DFT results

Q: What does r2SCAN give for La2Pt3AuSn4 [P-4m2]?
A: The interband ε2 (0.5 eV) is 50, the interband ε2 (0.75 eV) is 27, the interband ε2 (1 eV) is 22, the interband ε2 (1.25 eV) is 18, the interband ε2 (1.5 eV) is 19 and the interband ε2 (2 eV) is 16.

Task: estimate the r2SCAN result for Ti5TaSn2 [#139].
Answer: interband ε2 (3 eV) 17 and interband ε2 (5 eV) 12

Task: estimate the r²SCAN+rVV10 result for SrBiAuSe3 [#11].
Answer: interband ε2 (0.5 eV) 27, interband ε2 (0.75 eV) 4.8, interband ε2 (1 eV) 2.3, interband ε2 (1.25 eV) 2.2, interband ε2 (1.5 eV) 3.2 and interband ε2 (2 eV) 4.4

Q: What does r2SCAN give for Ag8Au3 [#12]?
A: The interband ε2 (3 eV) is 2.9 and the interband ε2 (5 eV) is 4.3.

Task: estimate the r²SCAN+rVV10 result for Sr2BiSb2 [#71].
Answer: interband ε2 (3 eV) 13 and interband ε2 (5 eV) 7.3

Q: What does r2SCAN give for CaInSn [#14]?
A: The interband ε2 (0.5 eV) is 13, the interband ε2 (0.75 eV) is 16, the interband ε2 (1 eV) is 22, the interband ε2 (1.25 eV) is 26, the interband ε2 (1.5 eV) is 32 and the interband ε2 (2 eV) is 33.

Q: What does r2SCAN give for LaRhGa11 [#12]?
A: The interband ε2 (0.5 eV) is 144, the interband ε2 (0.75 eV) is 121, the interband ε2 (1 eV) is 78, the interband ε2 (1.25 eV) is 56, the interband ε2 (1.5 eV) is 47 and the interband ε2 (2 eV) is 30.

Task: estimate the r2SCAN result for LaMgAuGa [#216].
Answer: interband ε2 (0.5 eV) 17, interband ε2 (0.75 eV) 24, interband ε2 (1 eV) 36, interband ε2 (1.25 eV) 48, interband ε2 (1.5 eV) 33 and interband ε2 (2 eV) 14

Q: What does r2SCAN give for Pt2Au3 [#166]?
A: The interband ε2 (3 eV) is 9.3 and the interband ε2 (5 eV) is 5.1.

Q: What does r2SCAN give for Sr2Ir5B4 [Fmmm]?
A: The interband ε2 (3 eV) is 11 and the interband ε2 (5 eV) is 7.8.

Task: estimate the r²SCAN+rVV10 result for In4SnTe5 [I4/mmm].
Answer: interband ε2 (3 eV) 17 and interband ε2 (5 eV) 5.6

Task: estimate the r2SCAN result for manganese [#217].
Answer: interband ε2 (3 eV) 14 and interband ε2 (5 eV) 8.7

Q: What does r2SCAN give for zirconium digermanide [#63]?
A: The interband ε2 (3 eV) is 22 and the interband ε2 (5 eV) is 14.

Task: estimate the r²SCAN+rVV10 result for Mg2InBi2 [#127].
Answer: interband ε2 (3 eV) 16 and interband ε2 (5 eV) 3.8

Q: What does r2SCAN give for Nb3P2 [#62]?
A: The interband ε2 (3 eV) is 17 and the interband ε2 (5 eV) is 11.

Q: What does r2SCAN give for tetragonal Rh2MnSb?
A: The interband ε2 (0.5 eV) is 13, the interband ε2 (0.75 eV) is 12, the interband ε2 (1 eV) is 13, the interband ε2 (1.25 eV) is 14, the interband ε2 (1.5 eV) is 17 and the interband ε2 (2 eV) is 16.

Task: estimate the r2SCAN result for NdPd2O4 [#88].
Answer: interband ε2 (3 eV) 5.4 and interband ε2 (5 eV) 3.8

Q: What does r2SCAN give for YHfZn17 [R3m]?
A: The interband ε2 (0.5 eV) is 68, the interband ε2 (0.75 eV) is 61, the interband ε2 (1 eV) is 45, the interband ε2 (1.25 eV) is 32, the interband ε2 (1.5 eV) is 29 and the interband ε2 (2 eV) is 30.

Q: What does r2SCAN give for ScRh2Zn [#123]?
A: The interband ε2 (0.5 eV) is 20, the interband ε2 (0.75 eV) is 50, the interband ε2 (1 eV) is 24, the interband ε2 (1.25 eV) is 18, the interband ε2 (1.5 eV) is 19 and the interband ε2 (2 eV) is 17.

Task: estimate the r2SCAN result for Fe6GaGe [P4/mmm].
Answer: interband ε2 (3 eV) 13 and interband ε2 (5 eV) 8.0

Q: What does r2SCAN give for Zr3AlC2 MAX phase?
A: The interband ε2 (0.5 eV) is 38, the interband ε2 (0.75 eV) is 30, the interband ε2 (1 eV) is 21, the interband ε2 (1.25 eV) is 18, the interband ε2 (1.5 eV) is 17 and the interband ε2 (2 eV) is 15.

Q: What does r2SCAN give for Au3InGa2 [#11]?
A: The interband ε2 (3 eV) is 9.0 and the interband ε2 (5 eV) is 4.0.

Task: estimate the r2SCAN result for SrCaPt10 [#47].
Answer: interband ε2 (3 eV) 12 and interband ε2 (5 eV) 5.3

Task: estimate the r2SCAN result for ScCu2Zn2 [#139].
Answer: interband ε2 (0.5 eV) 71, interband ε2 (0.75 eV) 32, interband ε2 (1 eV) 30, interband ε2 (1.25 eV) 26, interband ε2 (1.5 eV) 11 and interband ε2 (2 eV) 7.6

Q: What does r2SCAN give for EuNi2P2 [#139]?
A: The interband ε2 (3 eV) is 7.1 and the interband ε2 (5 eV) is 7.0.

Q: What does r2SCAN give for ZrPd2Au2 [#12]?
A: The interband ε2 (0.5 eV) is 46, the interband ε2 (0.75 eV) is 34, the interband ε2 (1 eV) is 21, the interband ε2 (1.25 eV) is 14, the interband ε2 (1.5 eV) is 16 and the interband ε2 (2 eV) is 22.

Q: What does r2SCAN give for Mg2Cu4Ga3 [Cmce]?
A: The interband ε2 (0.5 eV) is 101, the interband ε2 (0.75 eV) is 59, the interband ε2 (1 eV) is 46, the interband ε2 (1.25 eV) is 37, the interband ε2 (1.5 eV) is 26 and the interband ε2 (2 eV) is 17.

Task: estimate the r2SCAN result for YAg6Ge2 [#123].
Answer: interband ε2 (0.5 eV) 86, interband ε2 (0.75 eV) 67, interband ε2 (1 eV) 31, interband ε2 (1.25 eV) 23, interband ε2 (1.5 eV) 19 and interband ε2 (2 eV) 13

Q: What does r2SCAN give for YCuZn2 [#63]?
A: The interband ε2 (3 eV) is 13 and the interband ε2 (5 eV) is 6.2.

Task: estimate the r2SCAN result for RhPdAs [F-43m].
Answer: interband ε2 (3 eV) 10 and interband ε2 (5 eV) 7.8

Task: estimate the r2SCAN result for AuSc5Se4 [#87].
Answer: interband ε2 (0.5 eV) 50, interband ε2 (0.75 eV) 40, interband ε2 (1 eV) 31, interband ε2 (1.25 eV) 20, interband ε2 (1.5 eV) 17 and interband ε2 (2 eV) 10

Task: estimate the r2SCAN result for Ag4Ga [#43].
Answer: interband ε2 (3 eV) 6.2 and interband ε2 (5 eV) 3.7